Calculated properties

1. MoW₂N₃ (space group No. 155), neutral point defect V_W, supercell size: 24 atoms, reference: pure elements: r²SCAN E_form -2.41 eV
2. HfZr5N6 (space group P2/m), neutral N vacancy (site 4 of 4), 24-atom cell, from the pure elements: r²SCAN E_form 3.47 eV
3. NbW₂SnS₈ (space group No. 187), neutral point defect V_W, supercell size: 36 atoms, reference: pure elements: PET-OMat-S (machine-learned potential) (remark: doubtful: it includes the strain energy of another functional's geometry) E_form 5.15 eV
4. InGaNAs (space group No. 160), neutral point defect V_Ga, supercell size: 28 atoms, reference: pure elements: GGA-PBEsol E_form 2.47 eV
5. WMo₃S₈ (space group No. 25), neutral point defect V_Mo (site 2 of 3), supercell size: 24 atoms, reference: pure elements: SevenNet-l3i5+D3(BJ) (machine-learned potential) E_form 5.03 eV
6. Sn₄Ge₂HfSiO₁₆ (space group No. 69), neutral point defect V_Sn (site 2 of 2), supercell size: 24 atoms, reference: pure elements: PET-OMat-S+D3(BJ) (machine-learned potential) E_form 11.55 eV
7. Mo₂S₂SeTe (space group No. 156), neutral point defect Moᵢ, supercell size: 24 atoms, reference: pure elements: PET-OMat-S (machine-learned potential) (remark: doubtful: it includes the strain energy of another functional's geometry) E_form 3.12 eV
8. Ti₃SnSe₈, neutral point defect V_Se (next to 3 Ti) in a sheet, supercell size: 36 atoms, reference: pure elements: GGA-PBEsol E_form 0.95 eV
9. SnSi₂Ge₃ (space group No. 156), neutral point defect Hᵢ, supercell size: 48 atoms, reference: pure elements: vdW-DF-cx (remark: doubtful: it includes the strain energy of another functional's geometry) E_form 0.85 eV
10. Sc2InAlO6 (space group R3), neutral O vacancy (site 1 of 2), 40-atom cell, from the pure elements: SevenNet-0 (machine-learned potential) E_form 4.53 eV
11. Mg₂Zn₃S₅ (space group No. 8), neutral point defect Mg_Zn (site 3 of 3), supercell size: 30 atoms, reference: pure elements: PBE+D3 (remark: doubtful: it includes the strain energy of another functional's geometry) E_form -1.28 eV
12. Ga₃BAs₄ (space group No. 215), neutral point defect Bᵢ, supercell size: 32 atoms, reference: pure elements: SevenNet-0 (machine-learned potential) E_form 1.72 eV